A free-standing 2D crystal of ZrHfS4 (space group P2/m, no. 10) (2 layers) was studied in optB88-vdW, where its electron affinity χ equals 5.40 eV.
Within rev-vdW-DF2, a sheet of PbBr2 (space group P-3m1) (1 layer) is found to have an electron affinity χ of 4.41 eV.